Calculated properties

r²SCAN run on CuSi2P3 in Imm2, no. 44, (010)-oriented surface, top layer SiP, then CuP finished: vertical relaxation of surface silicon (negative towards the centre of the slab) = -0.47 angstrom, vertical relaxation of surface phosphorus (negative towards the centre of the slab) = 0.38 angstrom
r²SCAN run on Ca2Rh5B4 in Fmmm, (010) surface, ending in half a plane of Ca2Rh over 2 B finished: vertical relaxation of surface calcium (negative towards the centre of the slab) = -0.15 angstrom, vertical relaxation of surface rhodium (negative towards the centre of the slab) = -0.07 angstrom
r2SCAN+rVV10 run on BaAu2SnS4 in C2221, (001) surface, ending in half a plane of Ba over S finished: vertical relaxation of surface barium (negative towards the centre of the slab) = -0.59 angstrom
r²SCAN run on alpha-dizirconium oxide phosphate, (20-1)-oriented surface, top layer O, then O and P finished: vertical relaxation of surface oxygen (negative towards the centre of the slab) = -0.03 angstrom
r²SCAN run on Ba8CuIn2 in C2/m, no. 12, (010)-oriented surface, top layer Ba8CuIn2, then Ba8CuIn2 finished: vertical relaxation of surface copper (negative towards the centre of the slab) = -0.82 angstrom, vertical relaxation of surface indium (negative towards the centre of the slab) = -0.22 angstrom
r2SCAN+rVV10 run on diantimony tritelluride in C2/m, no. 12, (10-1)-oriented surface, top layer Te, then Sb finished: vertical relaxation of surface tellurium (negative towards the centre of the slab) = -0.13 angstrom
r²SCAN run on CeGa2 in P6/mmm, (10-10) surface, ending in Ga over Ce finished: vertical relaxation of surface gallium (negative towards the centre of the slab) = 0.09 angstrom
r²SCAN run on dinickel germanide in P63/mmc, no. 194, (10-10)-oriented surface, top layer a half layer of Ni, then NiGe finished: vertical relaxation of surface nickel (negative towards the centre of the slab) = -0.33 angstrom